Calculated properties

1. Ca2Pd6As in C2/m: DFT (r2SCAN) elastic constant (C11) 156 GPa, elastic constant (C12) 79.3 GPa, elastic constant (C13) 95.7 GPa, elastic constant (C22) 172 GPa, elastic constant (C23) 96.1 GPa, elastic constant (C33) 147 GPa
2. Nb6FeAs2 in P-62m: DFT (r2SCAN) elastic constant (C11) 315 GPa, elastic constant (C12) 150 GPa, elastic constant (C13) 126 GPa, elastic constant (C33) 276 GPa, elastic constant (C44) 85.1 GPa
3. Ca2Pd4GeSb3 in P-4m2: DFT (r2SCAN) elastic constant (C11) 102 GPa, elastic constant (C12) 68.4 GPa, elastic constant (C13) 85.9 GPa, elastic constant (C33) 127 GPa, elastic constant (C44) 11.8 GPa, elastic constant (C66) 17.5 GPa
4. Ge1 La6 P2 Te3 in C2/m, No. 12: r2SCAN+rVV10 elastic constant (C11) 147 GPa, elastic constant (C12) 21.7 GPa, elastic constant (C13) 28.2 GPa, elastic constant (C22) 113 GPa, elastic constant (C23) 61.9 GPa, elastic constant (C33) 106 GPa
5. VCrCoPt in Pmmm: DFT (r2SCAN) elastic constant (C11) 196 GPa, elastic constant (C12) 75.3 GPa, elastic constant (C13) 144 GPa, elastic constant (C22) 195 GPa, elastic constant (C23) 121 GPa, elastic constant (C33) 269 GPa
6. Ba4 Pd3 Pt1 in Pmm2, No. 25: DFT (r2SCAN) elastic constant (C44) 20.6 GPa, elastic constant (C55) 15.3 GPa, elastic constant (C66) 16.9 GPa
7. La6 N2 S1 Se3 in C2/m, No. 12: DFT (r2SCAN) elastic constant (C46) 18.3 GPa
8. Au1 Pd2 Y3 in P2$_1$/m, No. 11: DFT (r2SCAN) elastic constant (C46) 0.1 GPa